First-principles data

Sc₂FeC₂ (space group C2/m, No. 12) was studied in GGA-PBEsol (remark: without LO-TO splitting), where its ω_max(Γ) equals 753 cm-1.
Au4Ag3In2 (space group C2/m) was studied in GGA-PBEsol (remark: without LO-TO splitting), where its ω_max(Γ) equals 147 cm-1.
Within GGA-PBEsol, WRh₅ (space group P6̄2m, No. 189) (remark: without LO-TO splitting) is found to have an ω_max(Γ) of 254 cm-1.
Mn5FeCo4 (space group P4/mmm) was studied in GGA-PBEsol (remark: without LO-TO splitting), where its ω_max(Γ) equals 312 cm-1.
TiV₂C₂ (space group Immm, No. 71) was studied in GGA-PBEsol (remark: without LO-TO splitting), where its ω_max(Γ) equals 709 cm-1.
Within PET-MAD-S 1.6 (machine-learned potential), RaSr₂S₃ (space group P3̄m1, No. 164) (remark: without LO-TO splitting) is found to have an ω_max(Γ) of 262 cm-1.
Within GGA-PBEsol, MgScRhPt (space group F4̄3m, No. 216) (remark: without LO-TO splitting) is found to have an ω_max(Γ) of 303 cm-1.
CaNiSiGe₂ (space group I4mm, No. 107) was studied in GGA-PBEsol (remark: without LO-TO splitting), where its ω_max(Γ) equals 374 cm-1.
HfZrAuAg (space group P4mm, No. 99) was studied in GGA-PBEsol (remark: without LO-TO splitting), where its ω_max(Γ) equals 196 cm-1.
Within EAM (force field), CoPt₂Cu (space group R3̄m, No. 166) (remark: without LO-TO splitting) is found to have an ω_max(Γ) of 250 cm-1.
Within PET-OMat-S (machine-learned potential), K2MgCoH6 (space group P-3m1) (remark: without LO-TO splitting) is found to have an ω_max(Γ) of 1410 cm-1.
W₂RuIr₄Cu (space group P3m1, No. 156) was studied in MACE-MPA-0 (machine-learned potential) (remark: without LO-TO splitting), where its ω_max(Γ) equals 208 cm-1.
Li2TeF6 (space group P-31m) was studied in PET-MAD-S 1.6 (machine-learned potential) (remark: without LO-TO splitting), where its ω_max(Γ) equals 513 cm-1.
HfTiNbN₃ (space group P3m1, No. 156) was studied in GGA-PBEsol (remark: without LO-TO splitting), where its ω_max(Γ) equals 570 cm-1.
Pt8Pd (space group I4/mmm) was studied in EAM (force field) (remark: without LO-TO splitting), where its ω_max(Γ) equals 170 cm-1.
Ta₁₁Ru (space group Immm, No. 71) was studied in SevenNet-0 (machine-learned potential) (remark: without LO-TO splitting), where its ω_max(Γ) equals 121 cm-1.
V4Fe4Ir5 (space group I4/m) was studied in SevenNet-l3i5 (machine-learned potential) (remark: without LO-TO splitting), where its ω_max(Γ) equals 285 cm-1.
Within PET-OMAD-S (machine-learned potential), Y2Pt6P (space group R-3m) (remark: without LO-TO splitting) is found to have an ω_max(Γ) of 439 cm-1.
Within GGA-PBEsol, NbPdZn₂ (space group P4/mmm, No. 123) (remark: without LO-TO splitting) is found to have an ω_max(Γ) of 231 cm-1.
Within GGA-PBEsol, TiCoAl (space group P63/mmc) (remark: without LO-TO splitting) is found to have an ω_max(Γ) of 397 cm-1.
CuCoS2 (space group R-3m) was studied in MACE-MPA-0 (machine-learned potential) (remark: without LO-TO splitting), where its ω_max(Γ) equals 355 cm-1.
TiSnS₄ (space group Imma, No. 74) was studied in PET-MAD-S 1.6 (machine-learned potential) (remark: without LO-TO splitting), where its ω_max(Γ) equals 364 cm-1.
Ti₆N₂O (space group P3̄1m, No. 162) was studied in GGA-PBEsol (remark: without LO-TO splitting), where its ω_max(Γ) equals 589 cm-1.
Within PET-OMAD-S (machine-learned potential), CaPtGa₂ (space group Cmcm, No. 63) (remark: without LO-TO splitting) is found to have an ω_max(Γ) of 229 cm-1.
Fe₄CoGa₂ (space group R3̄m, No. 166) was studied in GGA-PBEsol (remark: without LO-TO splitting), where its ω_max(Γ) equals 281 cm-1.
MgZr2In (space group I4/mmm) was studied in GGA-PBEsol (remark: without LO-TO splitting), where its ω_max(Γ) equals 279 cm-1.
Within MACE-MPA-0 (machine-learned potential), BaRu2O8 (space group C2/m) (remark: without LO-TO splitting) is found to have an ω_max(Γ) of 865 cm-1.
Within GGA-PBEsol, MgSc₂MnO₆ (space group R3̄, No. 148) (remark: without LO-TO splitting) is found to have an ω_max(Γ) of 689 cm-1.
Within PET-OMAD-S (machine-learned potential), TiMoSi (space group Pnma, No. 62) (remark: without LO-TO splitting) is found to have an ω_max(Γ) of 454 cm-1.
Within rVV10, TiSn₂TaS₈ (space group P2/m, No. 10) (remark: without LO-TO splitting) is found to have an ω_max(Γ) of 331 cm-1.
Ru₂Ni₂Cu (space group I4/mmm, No. 139) was studied in GGA-PBEsol (remark: without LO-TO splitting), where its ω_max(Γ) equals 283 cm-1.
Within GGA-PBEsol, Nb4NiAs (space group P4/mcc) (remark: without LO-TO splitting) is found to have an ω_max(Γ) of 324 cm-1.